| crystal | space group | system | method | remark | result |
|---|---|---|---|---|---|
| Pd<sub>3</sub>Eu | - | slab model of the (111) surface, about 7 Å thick, with Y for the outermost Eu | HSE06 | - | net magnetic moment μ 0.51 Bohr magnetons per atom |
| CdCsN<sub>3</sub>O<sub>6</sub> | #146 | neutral native N interstitial, 33-atom cell, from the pure elements | r2SCAN+rVV10 | - | formation energy E<sub>f</sub> 2.42 eV |
| Pt<sub>5</sub>MnP | #123 | neutral native P interstitial, 28-atom cell | AM05 | - | DOS within ~0.4 eV of E<sub>F</sub> 0.397 states/eV per atom; electron spin polarization in an energy window around E<sub>F</sub> 11.67 %; total spin moment per cell 17.47 μB; maximum atom-resolved spin moment 3.853 μB |
| Ni<sub>2</sub>PtRh<sub>5</sub> | #8 | - | r2SCAN | - | DOS within ~0.4 eV of E<sub>F</sub> 1.163 states/eV per atom; electron spin polarization in an energy window around E<sub>F</sub> -17.90 %; maximum atom-resolved spin moment 1.066 μB |
| Hf3Pd5 | P4/mmm | (110) surface, 7.2 Å film | r2SCAN+D3(BJ)-ATM | doubtful: it includes the strain energy of another functional's geometry | surface energy σ 1.85 J m⁻² |
| PtZr<sub>6</sub>Sb<sub>2</sub> | #157 | In dopant on a Sb site, 1 in 12 | r2SCAN+SOC | - | substitution energy E<sub>sub</sub> 1.43 eV |
| BaMgS2 | Pnma | (001) surface, 13.8 Å film | HISS | doubtful: the cell's symmetry or starting geometry may have kept it from a lower structure | VBM depth below vacuum 6.65 eV |
| anti-bixbyite Mg<sub>3</sub>N<sub>2</sub> | - | Sn dopant on a Mg site, 1 in 24 | r2SCAN | - | substitution energy E<sub>sub</sub> 3.69 eV |
| ordered Ga<sub>0.75</sub>Al<sub>0.25</sub>As<sub>0.75</sub>Sb<sub>0.25</sub> | #160 | (11-20) surface plane, 4.1 Å film | HSE06 | - | EA 3.44 eV |
| Bi<sub>2</sub>Sc<sub>4</sub>O | #139 | (1 0 0) surface plane, 10.7 Å film | LDA | doubtful: it includes the strain energy of another functional's geometry | surface energy σ 1.19 J m⁻² |
| HfSi<sub>2</sub> | - | slab model of the (0001) surface, about 11 Å thick, with V for the outermost Hf | HSEsol | - | DOS within ~0.2 eV of E<sub>F</sub> 0.264 states/eV per atom; electron spin polarization in an energy window around E<sub>F</sub> -21.48 %; maximum atom-resolved spin moment 1.788 μB |
| SnInY | #156 | (11-20) surface plane, 6.9 Å film | vdW-DF-cx | - | work function φ 3.99 eV |
| AuMgSb | - | slab model of the (110) surface, about 11 Å thick (on the ordered crystal's own axes) | PBEsol | - | a-axis length 4.564 Å; cell parameter along the b axis 6.455 Å; nearest-neighbor distance averaged over all atoms 2.737 Å; height difference Δz between the highest and lowest atoms 9.479 Å |
| SnAgAsTe<sub>3</sub> | #11 | - | HSE06 | - | ΔH<sub>f</sub> -0.09 eV atom⁻¹ |
| WIrO<sub>5</sub> | #38 | - | r2SCAN-L | - | DOS within ~0.4 eV of E<sub>F</sub> 0.269 states/eV per atom |
| Cu<sub>2</sub>SiSe<sub>2</sub>S | #36 | - | N12 | - | effective mass of electrons 0.17 m0 |
| ordered SrSe<sub>0.25</sub>Te<sub>0.75</sub> | #65 | - | HSE06 | - | ΔH<sub>f</sub> -2.01 eV atom⁻¹ |
| La2GaAl4Si | Amm2 | - | PET-MAD-S 1.6 (machine-learned potential) | - | bulk modulus B<sub>0</sub> 58 GPa |
| NiCoPdPt<sub>3</sub>Si<sub>6</sub> | #6 | - | optB86b-vdW | doubtful: it includes the strain energy of another functional's geometry | ΔH<sub>f</sub> -0.52 eV atom⁻¹ |
| ordered RuGe<sub>0.5</sub>Sn<sub>0.5</sub> | #123 | neutral Ru-on-Sn antisite, 32-atom cell, from the pure elements | r2SCAN | - | formation energy E<sub>f</sub> 1.22 eV |
| Fe<sub>2</sub>ThSi<sub>2</sub> | #139 | neutral Fe-on-Th antisite, 25-atom cell | PBEsol | - | DOS within ~0.4 eV of E<sub>F</sub> 0.834 states/eV per atom; electron spin polarization in an energy window around E<sub>F</sub> -6.31 %; total spin moment per cell 2.798 μB; maximum atom-resolved spin moment 2.920 μB |
| Al<sub>6</sub>CuPdBa<sub>2</sub> | #166 | neutral Cu-site vacancy, 40-atom cell | HSE06 | - | DOS within ~0.4 eV of E<sub>F</sub> 0.272 states/eV per atom |
| LaPtNiAl | R3m | neutral Ni interstitial, 32-atom cell | PBEsol | - | DOS within ~0.4 eV of E<sub>F</sub> 0.580 states/eV per atom |
| WTi<sub>3</sub>GeSi<sub>7</sub> | #3 | neutral Ti-site vacancy (next to 10 Si, 2 Ti and 2 W), 36-atom cell | PBEsol | - | DOS within ~0.4 eV of E<sub>F</sub> 0.346 states/eV per atom |